With binary-encounter-Bethe (BEB) theory on G0W0 levels//ωB97X-D3(BJ), we obtain for gaseous Co(C2Me2)(CO)2(NO) (name: (2-butyne)dicarbonyl(nitrosyl)cobalt) (remark: not checked against measurements; spin-contaminated) a ⟨σ_ion v⟩ for Maxwellian electrons at kT_e = 2 eV of 7.9e-16 m³/s, a ⟨σ_ion v⟩ for Maxwellian electrons at kT_e = 3 eV of 4.9e-15 m³/s, a ⟨σ_ion v⟩ for Maxwellian electrons at kT_e = 5 eV of 2.8e-14 m³/s and a ⟨σ_ion v⟩ for Maxwellian electrons at kT_e = 10 eV of 1.4e-13 m³/s. With binary-encounter-Bethe (BEB) theory on G0W0 levels//ωB97X-D3(BJ), we obtain for gaseous TiF3 (name: titanium trifluoride) (remark: not checked against measurements) a ⟨σ_ion v⟩ for Maxwellian electrons at kT_e = 2 eV of 5.1e-17 m³/s, a ⟨σ_ion v⟩ for Maxwellian electrons at kT_e = 3 eV of 5.3e-16 m³/s, a ⟨σ_ion v⟩ for Maxwellian electrons at kT_e = 5 eV of 4.7e-15 m³/s and a ⟨σ_ion v⟩ for Maxwellian electrons at kT_e = 10 eV of 3.2e-14 m³/s. Calculations on gaseous CrO2(NMe2)2 (name: bis(dimethylamido)dioxochromium) with binary-encounter-Bethe (BEB) theory on G0W0 levels//ωB97X-D3(BJ) (remark: not checked against measurements) yield a ⟨σ_ion v⟩ for Maxwellian electrons at kT_e = 2 eV of 6e-16 m³/s, a ⟨σ_ion v⟩ for Maxwellian electrons at kT_e = 3 eV of 4.5e-15 m³/s, a ⟨σ_ion v⟩ for Maxwellian electrons at kT_e = 5 eV of 2.9e-14 m³/s and a ⟨σ_ion v⟩ for Maxwellian electrons at kT_e = 10 eV of 1.5e-13 m³/s. Calculations on gaseous RuCl2 (name: ruthenium dichloride) with binary-encounter-Bethe (BEB) theory on G0W0 levels//ωB97X-D3(BJ) (remark: not checked against measurements) yield a ⟨σ_ion v⟩ for Maxwellian electrons at kT_e = 2 eV of 3e-16 m³/s, a ⟨σ_ion v⟩ for Maxwellian electrons at kT_e = 3 eV of 2.7e-15 m³/s, a ⟨σ_ion v⟩ for Maxwellian electrons at kT_e = 5 eV of 1.8e-14 m³/s and a ⟨σ_ion v⟩ for Maxwellian electrons at kT_e = 10 eV of 9.2e-14 m³/s. Calculations on gaseous NbO(OH)(OiPr)2 (name: hydroxodiisopropoxooxoniobium) with binary-encounter-Bethe (BEB) theory on G0W0 levels//ωB97X-D3(BJ) (remark: not checked against measurements) yield a ⟨σ_ion v⟩ for Maxwellian electrons at kT_e = 2 eV of 4.4e-16 m³/s, a ⟨σ_ion v⟩ for Maxwellian electrons at kT_e = 3 eV of 4.3e-15 m³/s, a ⟨σ_ion v⟩ for Maxwellian electrons at kT_e = 5 eV of 3.2e-14 m³/s and a ⟨σ_ion v⟩ for Maxwellian electrons at kT_e = 10 eV of 1.8e-13 m³/s. Calculations on gaseous Ni(C2H4)(CO)2 (name: dicarbonyl(ethylene)nickel) with binary-encounter-Bethe (BEB) theory on Hartree-Fock orbitals with an ωB97M-V threshold (remark: not checked against measurements; its ionization threshold is unsure) yield a ⟨σ_ion v⟩ for Maxwellian electrons at kT_e = 2 eV of 3.3e-16 m³/s. With binary-encounter-Bethe (BEB) theory on G0W0 levels//ωB97X-D3(BJ), we obtain for gaseous Sc(SH) (name: (sulfanyl)scandium) (remark: not checked against measurements; a ground state's spin is unsure; spin-contaminated) a ⟨σ_ion v⟩ for Maxwellian electrons at kT_e = 2 eV of 1.8e-15 m³/s, a ⟨σ_ion v⟩ for Maxwellian electrons at kT_e = 3 eV of 7.9e-15 m³/s, a ⟨σ_ion v⟩ for Maxwellian electrons at kT_e = 5 eV of 3.1e-14 m³/s and a ⟨σ_ion v⟩ for Maxwellian electrons at kT_e = 10 eV of 1.1e-13 m³/s. With binary-encounter-Bethe (BEB) theory on G0W0 levels//ωB97X-D3(BJ), we obtain for gaseous AsFBr2 (name: dibromofluoroarsine) (remark: not checked against measurements) a ⟨σ_ion v⟩ for Maxwellian electrons at kT_e = 2 eV of 3.3e-16 m³/s, a ⟨σ_ion v⟩ for Maxwellian electrons at kT_e = 3 eV of 2.9e-15 m³/s, a ⟨σ_ion v⟩ for Maxwellian electrons at kT_e = 5 eV of 1.9e-14 m³/s and a ⟨σ_ion v⟩ for Maxwellian electrons at kT_e = 10 eV of 9.5e-14 m³/s. With binary-encounter-Bethe (BEB) theory on G0W0 levels//ωB97X-D3(BJ), we obtain for gaseous MoF(NH2) (name: amidofluoromolybdenum) (remark: not checked against measurements) a ⟨σ_ion v⟩ for Maxwellian electrons at kT_e = 2 eV of 5.5e-16 m³/s, a ⟨σ_ion v⟩ for Maxwellian electrons at kT_e = 3 eV of 3.4e-15 m³/s, a ⟨σ_ion v⟩ for Maxwellian electrons at kT_e = 5 eV of 1.8e-14 m³/s and a ⟨σ_ion v⟩ for Maxwellian electrons at kT_e = 10 eV of 7.7e-14 m³/s. Calculations on gaseous BMe2(PH3) (name: dimethyl(phosphine)boron) with binary-encounter-Bethe (BEB) theory on G0W0 levels//ωB97X-D3(BJ) (remark: not checked against measurements) yield a ⟨σ_ion v⟩ for Maxwellian electrons at kT_e = 2 eV of 1.3e-15 m³/s, a ⟨σ_ion v⟩ for Maxwellian electrons at kT_e = 3 eV of 6e-15 m³/s, a ⟨σ_ion v⟩ for Maxwellian electrons at kT_e = 5 eV of 2.8e-14 m³/s and a ⟨σ_ion v⟩ for Maxwellian electrons at kT_e = 10 eV of 1.2e-13 m³/s. With binary-encounter-Bethe (BEB) theory on G0W0 levels//ωB97X-D3(BJ), we obtain for gaseous WF6(PMe3) (name: hexafluoro(trimethylphosphine)tungsten) (remark: not checked against measurements) a ⟨σ_ion v⟩ for Maxwellian electrons at kT_e = 2 eV of 1.7e-16 m³/s, a ⟨σ_ion v⟩ for Maxwellian electrons at kT_e = 3 eV of 2e-15 m³/s, a ⟨σ_ion v⟩ for Maxwellian electrons at kT_e = 5 eV of 1.8e-14 m³/s and a ⟨σ_ion v⟩ for Maxwellian electrons at kT_e = 10 eV of 1.2e-13 m³/s. Calculations on gaseous MoMeF3 (name: trifluoro(methyl)molybdenum) with binary-encounter-Bethe (BEB) theory on G0W0 levels//ωB97X-D3(BJ) (remark: not checked against measurements) yield a ⟨σ_ion v⟩ for Maxwellian electrons at kT_e = 2 eV of 1.7e-16 m³/s, a ⟨σ_ion v⟩ for Maxwellian electrons at kT_e = 3 eV of 1.5e-15 m³/s, a ⟨σ_ion v⟩ for Maxwellian electrons at kT_e = 5 eV of 1.1e-14 m³/s and a ⟨σ_ion v⟩ for Maxwellian electrons at kT_e = 10 eV of 6.4e-14 m³/s. With binary-encounter-Bethe (BEB) theory on G0W0 levels//ωB97X-D3(BJ), we obtain for gaseous In(OiPr) (name: isopropoxoindium) (remark: not checked against measurements) a ⟨σ_ion v⟩ for Maxwellian electrons at kT_e = 2 eV of 5.3e-16 m³/s, a ⟨σ_ion v⟩ for Maxwellian electrons at kT_e = 3 eV of 3.7e-15 m³/s, a ⟨σ_ion v⟩ for Maxwellian electrons at kT_e = 5 eV of 2.2e-14 m³/s and a ⟨σ_ion v⟩ for Maxwellian electrons at kT_e = 10 eV of 1.1e-13 m³/s. With binary-encounter-Bethe (BEB) theory on G0W0 levels//ωB97X-D3(BJ), we obtain for gaseous WOF4 (name: tetrafluorooxotungsten) (remark: not checked against measurements) a ⟨σ_ion v⟩ for Maxwellian electrons at kT_e = 2 eV of 2.4e-17 m³/s, a ⟨σ_ion v⟩ for Maxwellian electrons at kT_e = 3 eV of 4.2e-16 m³/s, a ⟨σ_ion v⟩ for Maxwellian electrons at kT_e = 5 eV of 5e-15 m³/s and a ⟨σ_ion v⟩ for Maxwellian electrons at kT_e = 10 eV of 4.1e-14 m³/s. With binary-encounter-Bethe (BEB) theory on G0W0 levels//ωB97X-D3(BJ), we obtain for gaseous V(OH)2 (name: dihydroxovanadium) (remark: not checked against measurements) a ⟨σ_ion v⟩ for Maxwellian electrons at kT_e = 2 eV of 3.7e-16 m³/s, a ⟨σ_ion v⟩ for Maxwellian electrons at kT_e = 3 eV of 2.4e-15 m³/s, a ⟨σ_ion v⟩ for Maxwellian electrons at kT_e = 5 eV of 1.3e-14 m³/s and a ⟨σ_ion v⟩ for Maxwellian electrons at kT_e = 10 eV of 6.1e-14 m³/s. With binary-encounter-Bethe (BEB) theory on G0W0 levels//ωB97X-D3(BJ), we obtain for gaseous BCpMe2 (name: (cyclopentadienyl)dimethylborane) (remark: not checked against measurements) a ⟨σ_ion v⟩ for Maxwellian electrons at kT_e = 2 eV of 6.4e-16 m³/s, a ⟨σ_ion v⟩ for Maxwellian electrons at kT_e = 3 eV of 4.7e-15 m³/s, a ⟨σ_ion v⟩ for Maxwellian electrons at kT_e = 5 eV of 2.9e-14 m³/s and a ⟨σ_ion v⟩ for Maxwellian electrons at kT_e = 10 eV of 1.5e-13 m³/s. Calculations on gaseous HfCl4(NH3) (name: amminetetrachlorohafnium) with binary-encounter-Bethe (BEB) theory on G0W0 levels//ωB97X-D3(BJ) (remark: not checked against measurements) yield a ⟨σ_ion v⟩ for Maxwellian electrons at kT_e = 2 eV of 3.9e-16 m³/s, a ⟨σ_ion v⟩ for Maxwellian electrons at kT_e = 3 eV of 3.9e-15 m³/s, a ⟨σ_ion v⟩ for Maxwellian electrons at kT_e = 5 eV of 2.8e-14 m³/s and a ⟨σ_ion v⟩ for Maxwellian electrons at kT_e = 10 eV of 1.5e-13 m³/s. Calculations on gaseous MeCp (name: methylcyclopentadienyl radical) with binary-encounter-Bethe (BEB) theory on Hartree-Fock orbitals with an ωB97M-V threshold (remark: not checked against measurements; its ionization threshold is unsure) yield a ⟨σ_ion v⟩ for Maxwellian electrons at kT_e = 2 eV of 6.3e-16 m³/s. Calculations on gaseous SiFBr2I (name: dibromofluoroiodosilane) with binary-encounter-Bethe (BEB) theory on G0W0 levels//ωB97X-D3(BJ) (remark: not checked against measurements) yield a ⟨σ_ion v⟩ for Maxwellian electrons at kT_e = 2 eV of 4.8e-16 m³/s, a ⟨σ_ion v⟩ for Maxwellian electrons at kT_e = 3 eV of 4.1e-15 m³/s, a ⟨σ_ion v⟩ for Maxwellian electrons at kT_e = 5 eV of 2.6e-14 m³/s and a ⟨σ_ion v⟩ for Maxwellian electrons at kT_e = 10 eV of 1.3e-13 m³/s. With binary-encounter-Bethe (BEB) theory on Hartree-Fock orbitals with an ωB97M-V threshold, we obtain for gaseous CoF(CO) (name: carbonylfluorocobalt) (remark: not checked against measurements) a ⟨σ_ion v⟩ for Maxwellian electrons at kT_e = 2 eV of 7.2e-17 m³/s. With binary-encounter-Bethe (BEB) theory on G0W0 levels//ωB97X-D3(BJ), we obtain for gaseous HfCl3(NMe2) (name: trichloro(dimethylamido)hafnium) (remark: not checked against measurements) a ⟨σ_ion v⟩ for Maxwellian electrons at kT_e = 2 eV of 4.5e-16 m³/s, a ⟨σ_ion v⟩ for Maxwellian electrons at kT_e = 3 eV of 4.1e-15 m³/s, a ⟨σ_ion v⟩ for Maxwellian electrons at kT_e = 5 eV of 2.9e-14 m³/s and a ⟨σ_ion v⟩ for Maxwellian electrons at kT_e = 10 eV of 1.6e-13 m³/s. Calculations on gaseous AlMe(SH) (name: methyl(sulfanyl)aluminium) with binary-encounter-Bethe (BEB) theory on G0W0 levels//ωB97X-D3(BJ) (remark: not checked against measurements) yield a ⟨σ_ion v⟩ for Maxwellian electrons at kT_e = 2 eV of 6.8e-16 m³/s, a ⟨σ_ion v⟩ for Maxwellian electrons at kT_e = 3 eV of 4.2e-15 m³/s, a ⟨σ_ion v⟩ for Maxwellian electrons at kT_e = 5 eV of 2.2e-14 m³/s and a ⟨σ_ion v⟩ for Maxwellian electrons at kT_e = 10 eV of 9.7e-14 m³/s. With binary-encounter-Bethe (BEB) theory on G0W0 levels//ωB97X-D3(BJ), we obtain for gaseous Fe(CO)3(OH2) (name: aquatricarbonyliron) (remark: not checked against measurements) a ⟨σ_ion v⟩ for Maxwellian electrons at kT_e = 2 eV of 8.4e-16 m³/s, a ⟨σ_ion v⟩ for Maxwellian electrons at kT_e = 3 eV of 4.4e-15 m³/s, a ⟨σ_ion v⟩ for Maxwellian electrons at kT_e = 5 eV of 2.2e-14 m³/s and a ⟨σ_ion v⟩ for Maxwellian electrons at kT_e = 10 eV of 1.1e-13 m³/s. Calculations on gaseous LaCl2 (name: lanthanum dichloride) with binary-encounter-Bethe (BEB) theory on G0W0 levels//ωB97X-D3(BJ) (remark: not checked against measurements) yield a ⟨σ_ion v⟩ for Maxwellian electrons at kT_e = 2 eV of 1.8e-15 m³/s, a ⟨σ_ion v⟩ for Maxwellian electrons at kT_e = 3 eV of 8.2e-15 m³/s, a ⟨σ_ion v⟩ for Maxwellian electrons at kT_e = 5 eV of 3.4e-14 m³/s and a ⟨σ_ion v⟩ for Maxwellian electrons at kT_e = 10 eV of 1.3e-13 m³/s.